When hexagonal molybdenum disulfide (P63/mmc, no. 194) (carriers: holes) is calculated with a model fitted to full electron-phonon transport (PBEsol, on bands fitted to HSE06's), the maximum p-type power factor (direction-averaged, from a model fitted to full matrix elements) is 25 μW/(cm K²).
We ran a model fitted to full electron-phonon transport (PBEsol, on bands fitted to HSE06's, with spin-orbit coupling) on Ga2AlP3 (P63mc) (carriers: holes) and found that its maximum p-type power factor (direction-averaged, from a model fitted to full matrix elements) is 16 μW/(cm K²).